{"compound": "Ba2Sr2Ag", "space_group": "P4/mmm", "method": "HSE06", "remark": "doubtful: it includes the strain energy of another functional's geometry", "formation energy [eV/atom]": -0.08}